crystal; space group; method; intrinsic σ/τ at 300 K [×10¹⁸ per Ω m s]; intrinsic σ/τ at 600 K [×10¹⁸ per Ω m s]; intrinsic σ/τ at 900 K [×10¹⁸ per Ω m s]
silver cadmium tin sulfide (Ag2CdSnS4); Pm; HSE06 + SOC; 0.00039; 0.064; 0.44